DFT results

Within DFT (PBEsol), alpha-nickel(II) sulfide (P63/mmc, no. 194) (+2.4% biaxial strain in the (0001) plane) is found to have an out-of-plane strain ε_⊥ for the (0001) orientation of -2.060 %.

Within DFT (PBE), ZrTi4V2N7 (R3m, no. 160) (+1% biaxial strain in the (0001) plane) is found to have an out-of-plane strain ε_⊥ for the (0001) orientation of -0.769 %.

Within DFT (PBEsol), LaYO3 (P-3m1) (-1.5% biaxial strain in the (0001) plane) is found to have an out-of-plane strain ε_⊥ for the (0001) orientation of 1.796 %.

TiMoS4 (P-6m2, no. 187) (-3% biaxial strain in the (0001) plane) was studied in r2SCAN+D3(BJ), where its out-of-plane strain ε_⊥ for the (0001) orientation equals 1.179 %.

Na2CO3 (P63/mmc) (+1.5% biaxial strain in the (0001) plane) was studied in DFT (PBE), where its out-of-plane strain ε_⊥ for the (0001) orientation equals -1.515 %.

ordered Mg0.25Zn0.75O (P3m1, no. 156) (+1% biaxial strain in the (0001) plane) was studied in DFT (PBEsol), where its out-of-plane strain ε_⊥ for the (0001) orientation equals -1.079 %.

Within DFT (PBEsol), Ru3Co (P-6m2, no. 187) (+1% biaxial strain in the (0001) plane) (remark: doubtful) is found to have an out-of-plane strain ε_⊥ for the (0001) orientation of -0.590 %.

ordered AlP0.875As0.125 (R3m, no. 160) (+1.5% biaxial strain in the (0001) plane) was studied in DFT (PBE), where its out-of-plane strain ε_⊥ for the (0001) orientation equals -0.743 %.

Within DFT (PBE), Cd7S5Se2 (R3m, no. 160) (-1.5% biaxial strain in the (0001) plane) is found to have an out-of-plane strain ε_⊥ for the (0001) orientation of 1.257 %.

Within PBE+D3(BJ), ordered W0.5Mo0.5Se2 (P-6m2, no. 187) (+1.2% biaxial strain in the (0001) plane) is found to have an out-of-plane strain ε_⊥ for the (0001) orientation of -0.466 %.

Within rev-vdW-DF2, Ge2InGaTe5 (P3m1, no. 156) (+2.25% biaxial strain in the (0001) plane) is found to have an out-of-plane strain ε_⊥ for the (0001) orientation of -2.828 %.

InGaSc2N4 (R3m) (+3% biaxial strain in the (0001) plane) was studied in DFT (PBE), where its out-of-plane strain ε_⊥ for the (0001) orientation equals -1.957 %.